Simulation summary

We ran r²SCAN+rVV10 on alpha-CdP2 and found that its lowest optical phonon frequency at Γ is 56 cm-1 and its highest phonon frequency at Γ with the non-analytical term correction is 468 cm-1. We ran r²SCAN+rVV10 on NaTl2ScF6 (Fm-3m) and found that its lowest optical phonon frequency at Γ is 45 cm-1 and its highest phonon frequency at Γ with the non-analytical term correction is 540 cm-1. We ran r²SCAN+rVV10 on Cs2 Hf2 Na1 S10 Sc3 (Cm) and found that its lowest optical phonon frequency at Γ is 43 cm-1 and its highest phonon frequency at Γ with the non-analytical term correction is 370 cm-1. When As2 Na2 Pd1 (Cmcm) is calculated with r²SCAN+rVV10, the lowest optical phonon frequency at Γ is 19 cm-1 and the highest phonon frequency at Γ with the non-analytical term correction is 301 cm-1.